Simulation summary

[optB88-vdW//rev-vdW-DF2] the reaction HCN* → CN* + H* on Co/Si-terminated CoSi(100) (remark: the same calculation in rev-vdW-DF2 missed its lab check): activation barrier from the adsorbed reactant = 0.67 eV, energy of the transition state relative to the gas-phase reactant = -0.53 eV
[RPBE//rev-vdW-DF2] BH2I* → BHI* + H* on Mo(321): activation barrier from the adsorbed reactant = 0.64 eV, energy of the transition state relative to the gas-phase reactant = -1.71 eV
[optB88-vdW//rev-vdW-DF2] the reaction Mo(CO)* → Mo* + CO* on Si-terminated hexagonal MoSi2(10-11) (remark: the same calculation in rev-vdW-DF2 missed its lab check; an earlier saddle may be higher): activation barrier from the adsorbed reactant = 1.29 eV
[RPBE//rev-vdW-DF2] reaction (Cp)* → cyclo[CCHCHCHCH]* + H* on Si-terminated C54-TiSi2(111) (remark: the surface itself rearranges): activation barrier from the adsorbed reactant = 1.05 eV
[optB88-vdW//rev-vdW-DF2] cyclo[CH(SiH2)CHCHCHCH]* to cyclo[CH(SiH)CHCHCHCH]* + H* over Ni-terminated δ-Ni2Si(100) (axes b < a < c) (remark: the same calculation in rev-vdW-DF2 missed its lab check): activation barrier from the adsorbed reactant = 0.29 eV
[optB88-vdW//rev-vdW-DF2] the reaction CH3N(C)CH2CH2N(CH2)CH3* → CH3N(C)CH2CH2N(CH)CH3* + H* on Al/Co-terminated CoAl(110) (remark: the same calculation in rev-vdW-DF2 missed its lab check): activation barrier from the adsorbed reactant = 0.26 eV
[rev-vdW-DF2] splitting of molecularly adsorbed H2 into 2 H adatoms on the Si-terminated PtSi(011) facet (axes ordered b < a < c) (remark: this method missed its lab check): activation barrier from the adsorbed reactant = 0.43 eV, energy of the transition state relative to the gas-phase reactant = 0.37 eV
[RPBE//rev-vdW-DF2] Al(CH2CHCH2)Cl* fragmentation step giving AlCl* + CH2CHCH2* on a RhAl(110) slab with an Al/Rh mixed termination: activation barrier from the adsorbed reactant = 0.36 eV
[r2SCAN+rVV10//rev-vdW-DF2] cleavage of iodine from surface-bound SiF2I2, with SiF2I and I both staying adsorbed, on Mo3Si(110) terminated by silicon (remark: the same calculation in rev-vdW-DF2 missed its lab check; the barrier may be too low, as DFT didn't follow the whole path): activation barrier from the adsorbed reactant = 0.02 eV, energy of the transition state relative to the gas-phase reactant = -1.63 eV
[optB88-vdW//rev-vdW-DF2] reaction Ru(acac)3* → Ru(acac)2* + acac* on Ru/Si-terminated CsCl-type RuSi(110), acac: acetylacetonate (remark: the same calculation in rev-vdW-DF2 missed its lab check; DFT didn't follow the whole path): activation barrier from the adsorbed reactant = 0.41 eV, energy of the transition state relative to the gas-phase reactant = -0.90 eV
[optB88-vdW//rev-vdW-DF2] reaction Mo((CH3)3CN)2(NH)* → Mo((CH3)3CN)(NH)* + (CH3)3CN* on Mo/N-terminated β-Mo2N(001) (remark: the same calculation in rev-vdW-DF2 missed its lab check; the program warned about an electronic state): activation barrier from the adsorbed reactant = 1.08 eV
[r2SCAN+rVV10//rev-vdW-DF2] decomposition of chemisorbed or physisorbed CH3CHCHC to surface-bound CH2CHCHC and H on N/Ti-terminated TiN(100) (remark: the same calculation in rev-vdW-DF2 missed its lab check): activation barrier from the adsorbed reactant = 1.26 eV
[rev-vdW-DF2] SiFI(ads) → SiI(ads) + F(ads) on Si-terminated RhSi(011) (MnP type, axes b < a < c) (remark: this method missed its lab check): activation barrier from the adsorbed reactant = 0.54 eV
[RPBE//rev-vdW-DF2] the reaction Al(C2H5)(acac)* → Al(C2H5)* + acac* on Al-terminated θ-CuAl2(001), acac: acetylacetonate (remark: DFT didn't follow the whole path): activation barrier from the adsorbed reactant = 0.91 eV
[optB88-vdW//rev-vdW-DF2] the reaction CCHCHCHC* → CHCHC* + CHC* on Al-terminated γ-TiAl(110) (remark: the same calculation in rev-vdW-DF2 missed its lab check; a much lower path may exist): activation barrier from the adsorbed reactant = 1.47 eV
[r2SCAN+rVV10//rev-vdW-DF2] the reaction Si2* → 2 Si* on Si-terminated IrSi(011) (axes b < a < c) (remark: the same calculation in rev-vdW-DF2 missed its lab check): activation barrier from the adsorbed reactant = 0.26 eV
[r2SCAN+rVV10//rev-vdW-DF2] decomposition of chemisorbed or physisorbed CHOH to surface-bound COH and H on Al/Sc-terminated Al3Sc(111) (remark: the same calculation in rev-vdW-DF2 missed its lab check): activation barrier from the adsorbed reactant = 1.48 eV
[RPBE//rev-vdW-DF2] CH2C(O)CHC(CH2)O* → CH2C(O)CHC(CH)O* + H* on Rh(211): activation barrier from the adsorbed reactant = 0.78 eV
[RPBE//rev-vdW-DF2] CH4* → CH3* + H* on Ir(211) (remark: the reactant is unbound in this method, so this means little): activation barrier from the adsorbed reactant = 0.31 eV
[RPBE//rev-vdW-DF2] CH3CCH2N(CH3)CH3* fragmentation step giving N(CH3)2* + CH3CCH2* on a NiSi(111) slab with an Ni/Si mixed termination: activation barrier from the adsorbed reactant = 0.87 eV
[rev-vdW-DF2] reaction NiO(Cp)* → NiO* + (Cp)* on Ni(111) (remark: this method missed its lab check): activation barrier from the adsorbed reactant = 0.46 eV
[RPBE//rev-vdW-DF2] reaction Co(CO)* → Co* + CO* on Si-terminated CoSi2(111) precovered with 2.7 Co per nm², in-plane cell area 1.12 nm² (remark: only an estimate, as no saddle converged): activation barrier from the adsorbed reactant = 1.24 eV, energy of the transition state less that on the clean surface, both relative to the gas = -0.09 eV
[r2SCAN+rVV10//rev-vdW-DF2] WO((CH3)3CN)* → WO* + (CH3)3CN* on the W(110) surface (remark: the same calculation in rev-vdW-DF2 missed its lab check; an earlier saddle may be higher): activation barrier from the adsorbed reactant = 0.88 eV
[rev-vdW-DF2] the reaction Ru(chd)(CO)2* → Ru(CO)2* + chd* on Ru(10-11), chd: 1,3-cyclohexadiene (remark: this method missed its lab check; only an estimate, as no saddle converged): activation barrier from the adsorbed reactant = 0.75 eV